Simulation summary

PET-OMat-S (machine-learned potential) run on Y3Co2Ni (space group P4/mmm) finished: V/N = 18.9 Å³/atom
DFT-r2SCAN run on Mg2Zn5S7 (space group R3m), Li substituting for Zn (site 5 of 5), 1 in 15 finished: lattice parameter a = 3.856 angstrom, unit-cell parameter c = 66.69 angstrom, avg. dopant–NN distance (4 neighbors) = 2.405 angstrom, relative change in mean atomic volume = 0.079 %
vdW-DF-cx run on MgLu2Ni9 (space group R3m) (remark: doubtful) finished: net magnetic moment μ = 0.02 Bohr magnetons per atom
DFT-r2SCAN run on TiTaW2 (space group F-43m), neutral tungsten-site vacancy (V(W)) (next to 4 Ti and 4 W), 32-atom cell finished: near-Fermi-level density of states (DOS, window half-width ≈ 0.4 eV) = 1.067 states/eV per atom
PET-MAD-S 1.6 (machine-learned potential) run on Cd2Ir2Al3Sn (space group Cm) finished: GH = 36.78 GPa, modulus of elasticity (Hill average) = 98.07 GPa, Γ-point frequency of the computational cell's topmost phonon branch = 332.8 cm-1, E_mix (ref. CdIrSn2 and CdIrAl2, both Cmcm) = -4.311 meV/atom, Poisson's ratio (Voigt–Reuss–Hill average) = 0.333, polycrystalline P-wave velocity = 3.978 km s⁻¹
DFT-HSE06 run on HfZrNi2Ge4 (space group P4mm), manganese-on-nickel substitution (Mn(Ni)), 1 in 8 finished: near-Fermi-level density of states (DOS, window half-width ≈ 0.4 eV) = 0.404 states/eV per atom
rVV10 run on BaV2F12 (space group P1), sheet, 1 layer finished: formation energy = -3.10 eV per atom
DFT-PBEsol run on NiAu2Zn3, (101)-oriented film, about 9 Å thick (on the ordered crystal's own axes), with Pd for the outermost Au finished: avg. NN distance rNN = 2.495 angstrom, geometric thickness (center to center of the outermost atoms) = 7.223 angstrom, distance from a substituent to the closest unsubstituted atom of the slab = 2.520 angstrom
DFT-PBEsol run on Mg3Rh2NiIn3 (10-10) (space group P-62m), 13.1 Å film (remark: doubtful) finished: near-Fermi-level density of states (DOS, window half-width ≈ 0.2 eV) = 0.485 states/eV per atom
DFT-r2SCAN run on LiInP2O7 (space group P2_1), tin-on-indium substitution (Sn(In)), 1 in 4 finished: lattice parameter a = 4.902 angstrom, b-axis lattice constant = 8.513 angstrom, unit-cell parameter c = 7.133 angstrom, avg. dopant–NN distance (6 neighbors) = 2.226 angstrom, relative change in mean atomic volume = 1.058 %
DFT-HSE06 run on Ca2NiZn7 (space group P-4m2) (remark: doubtful) finished: near-Fermi-level density of states (DOS, window half-width ≈ 0.4 eV) = 0.343 states/eV per atom
AM05 run on SrRuNiSi2 (space group I-4m2), palladium-on-nickel substitution (Pd(Ni)), 1 in 5 finished: near-Fermi-level density of states (DOS, window half-width ≈ 0.4 eV) = 0.457 states/eV per atom